Calculated properties

MACE-MPA-0 (machine-learned potential) run on C₅Pb₂Si₃ (space group C2) finished: E_form = 0.5 eV per atom
DFT (LDA) run on ZnSO4 (space group F-43m) (remark: doubtful) finished: directionally averaged hole effective mass (harmonic mean) = 6.403 m0
PBE+U run on EuPd4Bi12 (space group Im-3) finished: lattice parameter a = 10.02 angstrom
PET-OMAD-S (machine-learned potential) run on CdMgS2 (space group R3m) (remark: without LO-TO splitting) finished: highest optical phonon frequency at Γ = 331 cm^-1
PBE+D3(BJ) run on SSeW (space group R3m) finished: directionally averaged hole effective mass (harmonic mean) = 0.704 m0
MACE-MPA-0 (machine-learned potential) run on CaMg₄Ta (space group P6̄m2) finished: shear modulus (VRH average) = 11.23 GPa, VRH-averaged elastic modulus E = 30.60 GPa, C11 = 75.32 GPa, C12 = 26.87 GPa, C13 = 21.59 GPa, C33 = 49.87 GPa
DFT-PBE run on Mg3Cd3S5Se (space group P3m1) finished: lattice parameter a = 4.158 angstrom, c = 20.19 angstrom, volumetric mass density = 3.567 g/cc, mean nearest-neighbour distance = 2.517 angstrom, smallest first-neighbour distance of magnesium = 2.461 angstrom, longest Mg–X distance (X = first-shell neighbor) = 2.598 angstrom
GFN1-xTB (tight binding) run on 4H-CSi, ε_biax = +2% in the (0001) plane finished: directionally averaged hole effective mass (harmonic mean) = 0.740 m0, E_strain = 13.36 meV/atom, ⟨σ_∥⟩ (tension positive) = 9.158 GPa [lab value: unstrained CSi (4H, P63mc): hole mass 1 m_e (density-of-states)]
PET-MAD-S 1.6 (machine-learned potential) run on Mo₆W (space group Fmmm) finished: lowest q = 0 optical phonon frequency ν_opt (minus sign if imaginary) = 57.86 cm^-1
DFT (LDA) run on AlB₃N₄ (space group Imm2), at p = 3 GPa (remark: doubtful) finished: directionally averaged hole effective mass (harmonic mean) = 1.148 m0
MACE-MPA-0 (machine-learned potential) run on N₆Nb₄TaV (space group P4/mmm) finished: atomic volume = 11 Å³/atom
LAK run on AuCoLaTi (space group Amm2) finished: DOS within ~0.2 eV of E_F = 0.892 states/eV per atom, average Fermi velocity = 2.713 10⁵ m/s